Simulation summary

## silanol-terminated SiO₂ (α-cristobalite, (101) face) with 4.9 single ≡Si–OH sites per nm², intact adsorbed SiCl2, surface coverage 0.61 nm⁻²
r2SCAN on r2SCAN+rVV10 geometries results
remark: at best metastable, as a reacted form is lower
ΔE_vac relative to the adsorbate-free surface: 0.34 eV